Ir (fcc) sigma-9 (114)[11̄0] symmetric tilt boundary containing W (replacing Ir at the most compressed boundary site, coverage of one solute atom per 1.25 nm²) was studied in r²SCAN (remark: this method missed its lab check), where its E_seg relative to a substitutional site in bulk Ir (negative if bound) equals 0.20 eV.